amorphous HfO2 with 6.7 OH per nm², band of the O-H stretch of OH bonded to Hf (one mode per cell) at the reacting site before the step O-H* + SiMe3(NMe2) → O-SiMe3* + HNMe2, 1.2 nm² cell; r2SCAN+rVV10 (remark: not checked against measurements; one small patch, and a learned potential made the glass); integrated IR absorption intensity per cell, polarised along the surface normal 9.2 km/mol
near-interface Si-O bond (regular, non-defective) in SiO₂ on polar-face 4H-SiC, structural model 4, 1.4 Å into the amorphous SiO2 from interface 1, the Si face, (0001), of 4H-SiC against SiO2, total charge 0, reaction: Si-O + H2 → Si-H + H-O; HSE06 + transition-state theory with a kT/h prefactor (remark: one path at one site in one model; not checked against measurements); log10 kf (kf in s⁻¹, ZPE-corrected) at 125 °C -17.6; log10 kf (kf in s⁻¹, ZPE-corrected) at 400 °C -4.9; log10 kr (s⁻¹, ZPE-corrected, T = 125 °C) 2.7; log10 kr (s⁻¹, ZPE-corrected, T = 400 °C) 7.1
hexagonal La₂O₃, vanadium incorporated on the lanthanum sublattice, charge 0, spin 1, about C3v symmetry, nucleus: La with 7 O at 2.34 to 2.73 Å, 3.39 Å from the atom with the most spin, mean of 3 alike; DD-PBE0 on HSE06 geometries (remark: hardly checked against measurements for such a metal; the isotropic part lacks core polarization); isotropic hyperfine constant a_iso of ¹³⁹La 12.5 MHz; anisotropic ¹³⁹La hyperfine coupling constant b (A∥ = a + 2b) 0.45 MHz
HfZrO4 (P21), Pt on Hf's site, an ordered alloy, with the pure elements as reservoirs; HSE06 (remark: a hybrid suits this metal reservoir poorly; not checked against measurements); E_form at the VBM (q = -2) 16.50 eV; E_form at the VBM (q = -4) 24.72 eV
HfN (Fm-3m), dissolved Ga, rich limits set by the pure elements or spontaneous vacancies, ignoring other compounds; r2SCAN (remark: not checked against measurements; this route is in doubt); equilibrium activation energy for diffusion by the interstitial mechanism, relative to its most stable site (Hf-rich limit) 8.54 eV; equilibrium activation energy for diffusion by the interstitial mechanism, relative to its most stable site (N-rich limit) 9.00 eV
α-cristobalite SiO2(101) with 4.9 single silanols per nm², band of the Si-O stretch of OH bonded to Si (mixed with the motion of the slab's own bonds; the lower in wavenumber of 2 such; one mode per cell) at the reacting site after the step O-SiMe3* + ZrCl4 → O-ZrCl3* + SiMe3Cl (earlier: SiMe3(NMe2) binds at O-H and loses NMe2 as HNMe2), 1.6 nm² cell; rev-vdW-DF2 (remark: the product may have lower forms); average length of the bonds undergoing the stretching vibration 1.646 Å
H elimination from adsorbed COH to adsorbed CO on Si-terminated ZrSi₂(021) (lattice axes c < a < b); harmonic transition-state theory on rev-vdW-DF2 (remark: this method missed its lab check on barriers); log10(k1/s⁻¹), forward step, T = 200 °C 8.7; log10(k1/s⁻¹), forward step, T = 300 °C 9.4; log10(k1/s⁻¹), forward step, T = 400 °C 9.8; log10(k_rev/s⁻¹) at 300 °C, per site at unit coverages 0.8
(001)-oriented polar orthorhombic Hf₀.₅Zr₀.₅O₂ (space group Pca2_1) between short-circuited (110)-oriented molybdenum electrodes, N = 8 cation planes, ordered solid solution, bcc Mo coherently strained to the film, abrupt single-domain slab, P measured from cubic Fm-3m fluorite, one monolayer of Ti in place of the top electrode's first plane, polarized away from the top interface; LDA on r2SCAN+rVV10 geometries (remark: not checked against measurements); shift in the top-interface electron SBH from the unmodified interface's -0.42 eV
amorphous indium gallium oxide with an atomic In:Ga ratio of 1:5, In atom (bonded to 6 O; 3.46 Å from the defect) at an O vacancy holding one H (charge +1; as H on metal; the missing O was bonded to 3 Ga; nearest metals Ga at 2.0 Å, Ga at 2.1 Å, Ga at 2.2 Å, In at 3.5 Å and In at 3.7 Å); LAK on r2SCAN geometries (remark: such values missed their lab check, which had only other elements; a learned potential made the glass); ¹¹⁵In quadrupole coupling C_Q (eQV_zz/h) 173 MHz
O_i in a-Ga-Zn-O (Ga:Zn = 1:2), site whose relaxed q = 0 state is a peroxy group, bonds in Å: first O to Ga 1.86 and Zn 2.09, second O to Zn 1.91 and 2.12; HSE06 (relaxed in HSE06) (remark: a learned potential made the glass; not checked against measurements, and a related check on crystals missed; one site in one model; includes a lasting rearrangement of the glass; a lower form of another sort isn't counted); effective Hubbard correlation energy U of the defect -0.64 eV
surface reaction SiH₂Cl₂* → SiH₂Cl* + Cl* over NiSi(111) (Ni/Si termination) at an iPr-amd coverage of 1.3 per nm², 1.54 nm² cell, iPr-amd: N,N'-diisopropylacetamidinate; RPBE//rev-vdW-DF2 (remark: not checked against measurements); ΔrE for separately adsorbed species -0.80 eV
Mo(110)-(2×1) with 0.5 ML of O in threefold hollow sites, O atom (in C9H21O3Ti; bonded to C and Ti; one of 2 alike) of reacted Ti(OiPr)4 (split into C9H21O3Ti (on Mo and O) and C3H7O (on Mo)), areal coverage of 0.55 per square nanometer; r2SCAN ΔSCF on r2SCAN+rVV10 geometries (remark: not checked against measurements; other products may be lower); core-level O 1s binding-energy shift (relative to O bonded to C and Ti in gaseous Ti(OiPr)4, after adding the adsorbate-free surface's work function) -0.31 eV; initial-state part of the O 1s shift (relative to O bonded to C and Ti in gaseous Ti(OiPr)4, after adding the adsorbate-free surface's work function) 1.54 eV; final-state (screening) part of the O 1s shift (relative to O bonded to C and Ti in gaseous Ti(OiPr)4, after adding the adsorbate-free surface's work function) -1.85 eV
ligand-exchange pathway from Co(CH₂CHCH₂)(CO)₃ + SiH₂I₂ to CoI(CO)₃ + SiH₂ICH₂CHCH₂ in the gas phase; transition-state theory with Eckart tunneling on r2SCAN-D4//ωB97X-D3(BJ) (remark: not checked against measurements; needs a change of spin, so may be far slower; another path, which needs no crossing of spins, may set the rate); log10 k (k in cm³ molecule⁻¹ s⁻¹, 100 °C, triplet path, high-pressure limit) -38.3; log10 k (k in cm³ molecule⁻¹ s⁻¹, 200 °C, triplet path, high-pressure limit) -33.2; log10 k (k in cm³ molecule⁻¹ s⁻¹, 300 °C, triplet path, high-pressure limit) -29.8; log10 k (k in cm³ molecule⁻¹ s⁻¹, 400 °C, triplet path, high-pressure limit) -27.4
a shorted capacitor of polar (Pca21) Hf0.5Zr0.5O2 (001) between Ti-ended TiN(111) electrodes, 8 cation planes thick, ordered alloy, rock-salt TiN strained to fit the film, abrupt single-domain model, polarization counted from cubic fluorite, with Sc in place of all the outermost cations and 1/2 O removed for each outermost cation at its top interface, polarized toward the top interface, planes counted from the interface that the polarization points away from; r2SCAN+rVV10 (remark: not checked against measurements; the film became distorted at an interface); average cation Bader charge in cation layer 1 2.18 e; average cation Bader charge in cation layer 2 2.67 e; average cation Bader charge in cation layer 3 2.67 e; average cation Bader charge in cation layer 4 2.67 e; average cation Bader charge in cation layer 5 2.67 e; average cation Bader charge in cation layer 6 2.67 e
Pd₂Si (No. 189), iridium diffusion by exchange with a vacancy, substituting for Pd, as a complex with a vacant Pd site; r2SCAN; net Bader charge of the Ir atom in the transition state -1.18 e; magnetic moment of Ir at the transition state 0 μ_B; relaxation volume at the saddle point -2.5 Å³; shortest Ir-Si interatomic distance at the saddle point 2.29 Å; shortest Ir-Pd interatomic distance at the saddle point 2.78 Å
N₂ on iridium(111) with a Me-amd precoverage of 2.5 per nm², 1.61 nm² cell, Me-amd: N,N'-dimethylacetamidinate; r2SCAN+rVV10//rev-vdW-DF2 (remark: the same calculation in rev-vdW-DF2 missed its lab check on clean surfaces); adsorbate binding energy (negative = attractive) -0.72 eV
Tb-doped antipolar orthorhombic Pbca ZrO₂ with 12.5% Tb on the cation sites and 3.12% charge-compensating O vacancies on the O sites, cell and ions relaxed to zero stress, single Zr₂₈Tb₄O₆₂ SQS cell; r2SCAN+rVV10 (remark: not checked against measurements; a more distorted form of the stress-free polar phase is lower); relative energy with respect to the ferroelectric Pca2_1 phase -16.9 meV per formula unit
Ge GB diffusion in fcc Cu (along the Σ3(111)[11̄0] STGB); RPBE (remark: the same calculation in r2SCAN missed its lab check); energy of Ge in the substitutional position above its ground-state configuration there 0.00 eV; E(Ge_Cu + V_Cu pair) − E(most stable Ge state there) 0.83 eV
W (Im-3m), ordered alloy with Nb on 1 of 16 W sites, neutral W15Nb cell of symmetry Pm-3m, in tension along [100], other stresses relaxed; PBEsol (remark: not checked against measurements; earlier instabilities weren't tested; too small to tell from the k-mesh's error); solute-induced relative change in the host's ideal strength in tension 1.3 %
clean Si(001)-2×1, band of the symmetric stretch of H bonded to Ge and Si (one mode per cell) at the reacting site after the step Ge2H6(g) → Ge2H5* + H* (at the two atoms of one dimer (bare Si and bare Ge)), 2.4 nm² cell; r2SCAN+rVV10 (remark: the product may have lower forms); band position (harmonic approximation) 926 1/cm; harmonic frequency with H replaced by D 659 1/cm
dissociation of aqueous [Au(C₃H₃O₄)(H₂O)₃]²⁺ into [Au(C₃H₃O₄)(OH)(H₂O)₂]⁺ and H⁺, ligand, in any protonation state: malonate; r2SCAN-D4/SMD//B3LYP-D4 with no outer waters and a literature proton hydration energy (remark: the same calculation in ωB97M-V/SMD missed its lab check; the method's mean absolute error on like measurements is 4.0 log units); pK_a at 25 °C -12.5
glassy GeSe, reaction Ge-Se + HF → Ge-F + H-Se of one molecule with one Ge-Se bond, single typical bond, r = 2.37 Å, nearest neighbors 2 Se + 2 Ge for the attacked Ge and 2 Ge for the leaving Se, θ(Ge–Se–Ge) = 107°; rev-vdW-DF2 on r2SCAN+rVV10 geometries (remark: barely checked against measurements; a learned potential made the glass; probably about 0.2 eV too low, to judge by coupled cluster on molecules); E(TS) − E(free molecule) − E(empty glass) 1.14 eV
intermediate in the gas-phase exchange of ligands between TaF₅ and In(CH₃)₃ to give Ta(CH₃)F₄ and In(CH₃)₂F, 2S+1 = 1, both reactant-side and product-side bonds present; ωB97X-D3(BJ); In-F bond distance (bond that forms during the reaction) 2.21 Å; Mayer bond order of the In–F bond formed in the reaction 0.23
α-Al2O3 (R-3c), N on O's site next to Zn on Al's site, charge -1, spin 1/2, about C1 symmetry, nucleus: O with 3 Al at 1.82 to 1.92 Å and 1 Zn at 1.96 Å, 2.9 Å from the atom with the most spin; HSE06; smallest-magnitude principal value of the ¹⁷O hyperfine tensor -8.70 MHz; intermediate-magnitude principal value of the ¹⁷O hyperfine tensor -8.85 MHz; largest-magnitude principal value of the ¹⁷O hyperfine tensor -22.8 MHz; core contribution to the ¹⁷O Fermi contact term 3.52 MHz